formula & system & functional & remark & energy of the molecule beside the bond before it reacts (relative to the free gas and the empty glass) [eV] \\
\hline
amorphous SrTiO$_{3}$ network & reaction Ti-O + H2O → Ti-OH + H-O of one molecule with one Ti-O bond, at a single typical bond 1.83 Å long, where the attacked titanium has 5 Ti–O bonds and the leaving oxygen has 2 O–Ti and 2 O–Sr bonds, the reacting one at 90°, 94° and 129° to the others & r2SCAN on r2SCAN+rVV10 geometries & not checked against measurements; a learned potential made the glass; other bonds change too; the search is unsure in glasses with a metal & 0.01 \\